{"compound": "gas-phase reaction BaF2 → BaF + F", "method": "ωB97M-V//PBE0-D3(BJ)", "remark": "not checked against measurements", "bond dissociation energy at 298 K (as an enthalpy) [kJ mol⁻¹]": 592.6, "Δ_rG (298 K, 1 bar) [kJ mol⁻¹]": 559, "Δ_rG (500 K, 1 bar) [kJ mol⁻¹]": 536, "Δ_rG (700 K, 1 bar) [kJ mol⁻¹]": 513}